DFT results

the gas-phase reaction ZnH(NMe2) → Zn + HNMe2 was studied in ωB97M-V//PBE0-D3(BJ) (remark: not checked against measurements; spin-contaminated), where its ΔH‡ (298 K), one step equals 252.5 kJ mol⁻¹, its Gibbs free energy of activation at 298 K and 1 bar (one step) equals 251 kJ mol⁻¹, its Gibbs free energy of activation at 500 K and 1 bar (one step) equals 250 kJ mol⁻¹ and its Gibbs free energy of activation at 700 K and 1 bar (one step) equals 250 kJ mol⁻¹.
Within CCSD(T)//ωB97M-V, the gas-phase reaction SeH(OMe) → SeH2 + HCHO (remark: not checked against measurements) is found to have a ΔH‡ (298 K), one step of 245.6 kJ mol⁻¹.
the gas-phase abstraction Ir(MeCp)(cod) + CH3 → Ir(cyclo[CH2CH2CHCHCH2CHCHCH])(MeCp) + CH4 (cod: 1,5-cyclooctadiene) was studied in PW6B95-D3(BJ)//ωB97X-D3(BJ) (remark: the same calculation in ωB97M-V missed its lab check on activation energies), where its enthalpy of the doublet transition state relative to the separated reactants at 298 K equals 24.7 kJ mol⁻¹.
the gas-phase ligand exchange Pt(CH3)2(cod) + SiH2Cl2 → Pt(CH3)(cod)Cl + SiH2ClCH3 (cod: 1,5-cyclooctadiene) was studied in ωB97M-V//ωB97X-D3(BJ) (remark: not checked against measurements; part of the path wasn't followed, so the barrier may be higher), where its H(TS) − H(separated reactants) at 298 K on the singlet (S = 0) surface equals 110.5 kJ mol⁻¹.
Within PBE0-D3(BJ), the gas-phase reaction MgEt2 + NH3 → MgEt(NH2) + C2H6 (remark: not checked against measurements; the barrier from the reactants' complex may be much higher) is found to have an enthalpy of activation, ΔH‡, at T = 298 K for a single step, with separated reactants as the zero of enthalpy of -6.5 kJ mol⁻¹ and an entropy of activation at 298 K and 1 bar (elementary step, from separated reactants) of -144 J/(mol K).
Within PW6B95-D3(BJ)//ωB97X-D3(BJ), the gas-phase oxidative addition Ru(C2H5)Cp(CO) + HI → RuH(C2H5)CpI(CO) (remark: the same calculation in ωB97M-V missed its lab check on activation energies) is found to have a H(TS) − H(separated reactants) at 298 K on the singlet (S = 0) surface of 16.6 kJ mol⁻¹.
Within ωB97M-V//PBE0-D3(BJ), the gas-phase reaction Al(OMe)3 + H2S → Al(OMe)2(SH) + MeOH (remark: not checked against measurements; the saddle lies below the separated products; the reactants first form a complex; the barrier from the reactants' complex may be much higher) is found to have an enthalpy of activation, ΔH‡, at T = 298 K for a single step, with separated reactants as the zero of enthalpy of -17.3 kJ mol⁻¹, a ΔG^‡ at 298 K, 1 bar for one step, referenced to isolated reactants of 26 kJ mol⁻¹, a ΔG^‡ at 500 K, 1 bar for one step, referenced to isolated reactants of 57 kJ mol⁻¹ and a ΔG^‡ at 700 K, 1 bar for one step, referenced to isolated reactants of 87 kJ mol⁻¹.
the gas-phase reaction SeH(tBu) → SeH2 + Me2C=CH2 was studied in ωB97M-V//PBE0-D3(BJ) (remark: not checked against measurements; the program warned about an electronic state), where its ΔH‡ (298 K), one step equals 232.4 kJ mol⁻¹, its Gibbs free energy of activation at 298 K and 1 bar (one step) equals 226 kJ mol⁻¹, its Gibbs free energy of activation at 500 K and 1 bar (one step) equals 223 kJ mol⁻¹ and its Gibbs free energy of activation at 700 K and 1 bar (one step) equals 220 kJ mol⁻¹.
the gas-phase reaction Si(CH3)3(NHSi(CH3)3) + HOSiH2OSiH2OH → Si(CH3)3(OSiH2OSiH2OH) + Si(CH3)3(NH2) (path: proton relay through the neighboring OH; second reactant: a molecular model of a pair of neighbouring silanols; surface modeled: silica) was studied in PW6B95-D3(BJ)//ωB97X-D3(BJ) (remark: not checked against measurements; the direct proton transfer may be lower; part of the path wasn't followed, so the barrier may be higher), where its H(TS) − H(separated reactants) at 298 K on the singlet (S = 0) surface equals 56.5 kJ mol⁻¹.
Within PBE0-D3(BJ), the gas-phase reaction In(vinyl)Cl2 → InHCl2 + C2H2 (remark: not checked against measurements) is found to have a ΔH‡ (298 K), one step of 259.5 kJ mol⁻¹ and a ΔS‡ (298 K, 1 bar), one step of -4 J/(mol K).
the vapor-phase abstraction reaction of HfF4 with hydrogen atoms producing HfF3 and HF was studied in ωB97M-V//ωB97X-D3(BJ) (remark: this method missed its lab check on activation energies; the saddle lies below the separated products; strong spin-orbit coupling is left out), where its enthalpy of the doublet transition state relative to the separated reactants at 298 K equals 95.3 kJ mol⁻¹.
the gas-phase reaction Ni(CH2CHCH2)Cp → NiHCp + CH2CCH2 was studied in CCSD(T)//PBE0-D3(BJ) (remark: the same calculation in ωB97M-V missed its lab check on main-group barriers; the saddle lies below the separated products; a large T1 diagnostic; a bond opens before this saddle, over an unknown barrier; the products need a change of spin), where its enthalpy of activation at 298 K for a single step equals 144.7 kJ mol⁻¹.
the gas-phase reaction Ag(NMe2) → AgH + MeN=CH2 was studied in PBE0-D3(BJ) (remark: not checked against measurements), where its ΔH‡ (298 K), one step equals 147.0 kJ mol⁻¹ and its ΔS‡ (298 K, 1 bar), one step equals 8 J/(mol K).
Within PBE0-D3(BJ)//ωB97X-D3(BJ), the gas-phase oxidative addition Rh(acac) + N2H4 → Rh(acac)(NH2)2 (acac: acetylacetonate) (remark: the same calculation in ωB97M-V missed its lab check on activation energies; a ground state's spin is unsure) is found to have a ΔH‡(298 K) relative to separated reactants on the triplet surface of 2.5 kJ mol⁻¹.
the gas-phase reaction Ni(Me-amd)2 → NiH(Me-amd) + CH3NC(CH3)NCH2 (Me-amd: N,N'-dimethylacetamidinate) was studied in optB88-vdW//ωB97M-V (remark: the same calculation in ωB97M-V missed its lab check on main-group barriers; the saddle lies below the separated products; a bond opens before this saddle, over an unknown barrier; the products need a change of spin), where its enthalpy of activation at 298 K for a single step equals 100.0 kJ mol⁻¹.
Within ωB97M-V//ωB97X-D3(BJ), the gas-phase reaction HfCl4 + SiH3OH → Hf(OSiH3)Cl3 + HCl (second reactant: a molecular model of a lone silanol, in its smallest model; surface modeled: silica) (remark: not checked against measurements) is found to have a H(TS) − H(separated reactants) at 298 K on the singlet (S = 0) surface of -7.8 kJ mol⁻¹.
the gas-phase reaction Si(OMe)4 + H2O → Si(OH)(OMe)3 + MeOH was studied in r2SCAN-D4//PBE0-D3(BJ) (remark: not checked against measurements; the barrier from the reactants' complex may be much higher), where its enthalpy of activation, ΔH‡, at T = 298 K for a single step, with separated reactants as the zero of enthalpy equals 76.7 kJ mol⁻¹.
the gas-phase oxidative addition Rh(C2H4)2(acac) + NH3 → RhH(C2H4)2(acac)(NH2) (acac: acetylacetonate) was studied in PBE0-D3(BJ)//ωB97X-D3(BJ) (remark: the same calculation in ωB97M-V missed its lab check on activation energies), where its H(TS) − H(separated reactants) at 298 K on the singlet (S = 0) surface equals 157.3 kJ mol⁻¹.
Within PBE0-D3(BJ), the gas-phase reaction MoCpEt(CO)3 + SiH4 → MoCpH(CO)3 + SiH3Et (remark: not checked against measurements; oxidative addition wasn't searched) is found to have an enthalpy of activation, ΔH‡, at T = 298 K for a single step, with separated reactants as the zero of enthalpy of 257.7 kJ mol⁻¹ and an entropy of activation at 298 K and 1 bar (elementary step, from separated reactants) of -141 J/(mol K).
the gas-phase formation of PtHCl(CO)2 and BH2Cl from PtCl2(CO)2 and BH3 via ligand exchange was studied in PW6B95-D3(BJ)//ωB97X-D3(BJ) (remark: not checked against measurements), where its H(TS) − H(separated reactants) at 298 K on the singlet (S = 0) surface equals -21.2 kJ mol⁻¹.
Within PW6B95-D3(BJ)//ωB97X-D3(BJ), the gas-phase formation of MoHF5 and SiHCl2F from MoF6 and SiH2Cl2 via ligand exchange (remark: not checked against measurements) is found to have a H(TS) − H(separated reactants) at 298 K on the singlet (S = 0) surface of 72.9 kJ mol⁻¹.
Within CCSD(T)//PBE0-D3(BJ), the gas-phase reaction Ge(vinyl)Cl3 → GeHCl3 + C2H2 (remark: not checked against measurements) is found to have a ΔH‡ (298 K), one step of 410.7 kJ mol⁻¹.
Within rev-vdW-DF2//PBE0-D3(BJ), the gas-phase reaction Al(iPr-amd)Cl2 → Al(CH3)Cl2 + CH3CH(CH3)NC(CH3)NCHCH3 (iPr-amd: N,N'-diisopropylacetamidinate) (remark: the same calculation in ωB97M-V missed its lab check on main-group barriers; the saddle lies below the separated products; a bond opens before this saddle, over an unknown barrier) is found to have an enthalpy of activation at 298 K for a single step of 232.5 kJ mol⁻¹.
the gas-phase reaction Zr(NHiPr)(NMe2)3 → ZrH(NMe2)3 + HN=CMe2 was studied in PBE0-D3(BJ) (remark: not checked against measurements; the saddle lies below the separated products), where its ΔH‡ (298 K), one step equals 145.8 kJ mol⁻¹ and its ΔS‡ (298 K, 1 bar), one step equals -16 J/(mol K).